Computed values

Crystal & Space group & System & Method & Remark & Reduction of the lattice thermal conductivity at 300 K [%] & Added thermal resistivity at 300 K [m K/kW] \\
\hline
zinc-blende AlP & F-43m & C on P's site, charge -1, no free-carrier scattering, 1e20 defects/cm³ & r²SCAN + T-matrix and Boltzmann transport & this method missed its lab check on dopants that give free carriers; the defect's scattering is probably a little low & 32 & 4.5 \\
cubic diamond (carbon) & - & substitutional B (BC), defect charge -1, concentration 1e20 cm⁻³, carrier-phonon scattering not included & HSE06 (partly with r²SCAN force constants) + T-matrix and Boltzmann transport & the same calculation in r2SCAN missed its lab check on dopants that give free carriers & 12 & 0.054 \\
InP & - & Er substitutional on In, defect conc. 1E20/cm³, charge 0 & r²SCAN + T-matrix and Boltzmann transport & this method missed its lab check & 60 & 23 \\
B3 aluminium arsenide & - & Zn-on-Al substitution (ZnAl), defect charge -1, concentration 1e20 cm⁻³, carrier-phonon scattering not included & PBEsol (partly with r²SCAN force constants) + T-matrix and Boltzmann transport & the same calculation in r2SCAN missed its lab check on dopants that give free carriers; the defect's scattering is probably a little low & 40 & 9.4 \\
4H-SiC & P63mc & interstitial N, 4H polytype, neutral, 1 unpaired electron, 1e20 defects/cm³, averaged over directions & r²SCAN + T-matrix and Boltzmann transport & this method missed its lab check; leaves out scattering by the defect's spin or reorientation & 45 & 1.9 \\
monoclinic hafnium(IV) oxide & P2_1/c & Sc-on-Hf substitution (ScHf), direction-averaged, q = -1, n_def = 1e20 cm⁻³, carrier-phonon scattering not included & r²SCAN + T-matrix and Boltzmann transport & this method missed its lab check on dopants that give free carriers; the defect's scattering is probably a little low; the host's anharmonic force constants fit less well than usual & 6.5 & 5.4 \\
zinc-blende gallium monoarsenide & F-43m & Hf-on-Ga substitution (HfGa), defect charge +1, concentration 1e20 cm⁻³, carrier-phonon scattering not included & r²SCAN + T-matrix and Boltzmann transport & this method missed its lab check on dopants that give free carriers; the defect's scattering is probably a little low & 48 & 22 \\
IGZO & R3m & As-on-In substitution (AsIn), ordered model, q = 0, defect density 1e20 cm⁻³, orientational average & PBEsol (partly with r²SCAN force constants) + T-matrix and Boltzmann transport & the same calculation in r2SCAN missed its lab check; the real, disordered material conducts heat much less well; probably a little high, from the phonon mesh & 17 & 9.0 \\
zinc-blende GeSi & - & Ga-on-Si substitution (GaSi), ordered structure, -1 charge state, defect concentration 1×10²⁰ cm⁻³, electron-phonon scattering neglected & PBEsol (partly with r²SCAN force constants) + T-matrix and Boltzmann transport & the same calculation in r2SCAN missed its lab check on dopants that give free carriers; the real, disordered material conducts heat much less well & 41 & 6.3 \\
MgO & Fm-3m & N on O's site, charge -1, no free-carrier scattering, 1e20 defects/cm³ & HSE06 (partly with r²SCAN force constants) + T-matrix and Boltzmann transport & the same calculation in r2SCAN missed its lab check on dopants that give free carriers; the defect's scattering is probably a little low & 5.2 & 0.99 \\
zinc-blende boron monoarsenide & - & N-on-As substitution (NAs), q = -1, S = 1/2, N relaxed off-site, no electron-phonon scattering, defect density 1e20 cm⁻³ & r²SCAN + T-matrix and Boltzmann transport & this method missed its lab check on dopants that give free carriers; leaves out scattering by the defect's spin or reorientation & 90 & 6.3 \\
diamond-cubic germanium & - & substitutional Sb (SbGe), defect charge +1, concentration 1e20 cm⁻³, carrier-phonon scattering not included & HSE06 (partly with r²SCAN force constants) + T-matrix and Boltzmann transport & the same calculation in r2SCAN missed its lab check on dopants that give free carriers & 18 & 3.3 \\
α-aluminum(III) oxide & - & S-on-O substitution (SO), direction-averaged, at a neutral defect density of 1e20 cm^-3 & PBEsol (partly with r²SCAN force constants) + T-matrix and Boltzmann transport & the same calculation in r2SCAN missed its lab check & 15 & 4.7 \\
wurtzite AlN & P63mc & interstitial Cl, charge +1, no free-carrier scattering, 1e20 defects/cm³, averaged over directions & r²SCAN + T-matrix and Boltzmann transport & this method missed its lab check on dopants that give free carriers; the defect's scattering is probably a little low & 60 & 4.4 \\
beta-Ga2O3 & C2/m & Sb on Ga's site, octahedral Ga site, charge +2, no free-carrier scattering, 1e20 defects/cm³, averaged over directions & r²SCAN + T-matrix and Boltzmann transport & this method missed its lab check on dopants that give free carriers; the defect's scattering is probably a little low; probably a little high, from the phonon mesh & 9.5 & 5.6 \\
rutile tin(IV) oxide & P4_2/mnm & W-on-Sn substitution (WSn), direction-averaged, q = +2, n_def = 1e20 cm⁻³, carrier-phonon scattering not included & r²SCAN + T-matrix and Boltzmann transport & this method missed its lab check on dopants that give free carriers; the defect's scattering is probably a little low; the change in the bonds probably reaches beyond the atoms calculated & 31 & 9.5 \\
diamond cubic elemental silicon & - & Zn interstitial (Zn_{i}), 1 × 10²⁰ cm⁻³ defects in the +1 charge state, 1 unpaired electron each, excluding scattering by free carriers & HSE06 (partly with r²SCAN force constants) + T-matrix and Boltzmann transport & the same calculation in r2SCAN missed its lab check on dopants that give free carriers; leaves out scattering by the defect's spin or reorientation & 53 & 6.6 \\
wurtzite GaN & P63mc & Cl on N's site, charge +2, no free-carrier scattering, 1e20 defects/cm³, averaged over directions & PBEsol (partly with r²SCAN force constants) + T-matrix and Boltzmann transport & the same calculation in r2SCAN missed its lab check on dopants that give free carriers; the defect's scattering is probably a little low & 49 & 4.3 \\
zinc-blende boron nitride & - & P interstitial (P_{i}), defect charge +3, concentration 1e20 cm⁻³, carrier-phonon scattering not included & HSE06 (partly with r²SCAN force constants) + T-matrix and Boltzmann transport & the same calculation in r2SCAN missed its lab check on dopants that give free carriers; the defect's scattering is probably a little low; from a small supercell, whose images affect the defect strongly & 64 & 2.0 \\
zinc-blende GaP & F-43m & Sn on Ga's site, charge +1, no free-carrier scattering, 1e20 defects/cm³ & HSE06 (partly with r²SCAN force constants) + T-matrix and Boltzmann transport & the same calculation in r2SCAN missed its lab check on dopants that give free carriers; the defect's scattering is probably a little low & 45 & 7.3 \\